First-principles data

[HSE06@PBE] Sn2GeSiO8 (space group P2/m): calculated band gap = 3.30 eV
[PBE0] aluminum chloride (space group No. 12): calculated band gap = 7.32 eV